First-principles data

CFC(O)O adsorbed on Cu(111) by optB88-vdW//rev-vdW-DF2 (remark: the same calculation in rev-vdW-DF2 missed its lab check) → E_f (vs. H₂O(g), CH₄(g), HF(g), H₂(g)) 5.05 eV
intermediate in the oxidative addition reaction Pt(CH₃)₂ + SiH₂Cl₂ → Pt(SiH₂Cl)(CH₃)₂Cl in the gas phase, S = 0, new bonds formed and old bonds not yet broken by PBE0-D3(BJ)//ωB97X-D3(BJ) (remark: not checked against measurements) → ΔH(298 K) relative to separated reactants -109.7 kJ/mol